{"formula": "GdCo2Ga2", "sg": "I4/mmm", "case": "(103) surface", "xc": "r2SCAN meta-GGA", "surface energy [J/m2]": 1.26}
{"formula": "intermetallic ScCuSn", "sg": "F-43m, no. 216", "case": "(1 0 0) surface plane", "xc": "r2SCAN meta-GGA", "surface energy [J/m2]": 1.46}
{"formula": "intermetallic V9InSn2", "sg": "P4/mmm, no. 123", "case": "(1 1 1) surface plane", "xc": "r2SCAN meta-GGA", "surface energy [J/m2]": 1.79}
{"formula": "La4Y2O9", "sg": "C2/m", "case": "(401) surface", "xc": "r2SCAN meta-GGA", "surface energy [J/m2]": 0.97}